DFT results

Crystal & Space group & Case & Method & Remark & Result \\
\hline
K$_2$NiAs$_2$ & Cmcm & - & r²SCAN+rVV10 & - & highest phonon frequency 337 cm-1; highest longitudinal phonon frequency at gamma 337 cm-1; mean phonon frequency 136 cm-1; Debye temperature of the mean phonon frequency 261 K; widest phonon gap 24 cm-1; zero point energy 25.3 meV/atom \\
Ba$_2$TiOF$_6$ & Cc & - & r2SCAN & signs depend on the cell's orientation & piezoelectric stress coefficient (e11) -0.02 C/m²; piezoelectric stress coefficient (e12) 0.00 C/m²; piezoelectric stress coefficient (e13) -0.42 C/m²; piezoelectric stress coefficient (e15) 0.25 C/m²; piezoelectric stress coefficient (e24) -0.07 C/m²; piezoelectric stress coefficient (e26) 0.02 C/m² \\
TaNiAs & Pnma & - & r2SCAN & - & calculated band gap 0.00 eV \\
double perovskite Ba$_2$DySbO$_6$ & - & - & r2SCAN & - & mean phonon frequency (Ba) 97 cm-1; mean phonon frequency (Dy) 155 cm-1; mean phonon frequency (Sb) 251 cm-1; mean phonon frequency (O) 386 cm-1 \\
Ba$_2$Bi$_2$O$_2$S$_3$ & C2/m & - & HSE06 with spin–orbit coupling & - & undoped conductivity over relaxation time (best conducting, 900 K) 0.00030 ×10¹⁸ per Ω m s; undoped conductivity over relaxation time (second, 900 K) 0.00011 ×10¹⁸ per Ω m s; undoped conductivity over relaxation time (third, 900 K) 3e-05 ×10¹⁸ per Ω m s \\
AlSiTe & R-3m & - & r²SCAN+rVV10 & - & mean phonon frequency (Al) 286 cm-1; mean phonon frequency (Si) 306 cm-1; mean phonon frequency (Te) 107 cm-1 \\
CaGeSiO$_5$ & C2/c & at T = 600 K & r2SCAN & - & cubic forces at classical thermal displacements percent of harmonic 19; four phonon percent of heat carrying phonons scattering 11; tunnelling percent of conductivity 21 \\
Ga$_2$GeTe & I-42d & - & r²SCAN+rVV10 and r²SCAN & signs depend on the cell's orientation & piezoelectric strain coefficient (d14) 7.6 pC/N; piezoelectric strain coefficient (d36) 8.5 pC/N \\